DFT results

r2SCAN + SOC predicts that NH4AsO2 (space group P21/c) has a valence spin splitting of 0.00 meV, a valence spin splitting coefficient α of 0.00 eV Å, a conduction spin splitting of 0.00 meV and a conduction spin splitting coefficient α of 0.00 eV Å. r2SCAN+rVV10 predicts that Au2Bi8Rh (space group C2/m) has a volume of 28.7 Å³ per atom. r2SCAN predicts that Co2RhZr6 (space group Immm) has a reflectance (450 nm) of 55 %, a reflectance (550 nm) of 57 %, a reflectance (633 nm) of 59 % and a reflectance (650 nm) of 59 %. r2SCAN gives Ru2Ta3 (space group P4/mmm) an interband ε2 (0.5 eV) of 83, an interband ε2 (0.75 eV) of 60, an interband ε2 (1 eV) of 41, an interband ε2 (1.25 eV) of 34, an interband ε2 (1.5 eV) of 32 and an interband ε2 (2 eV) of 19.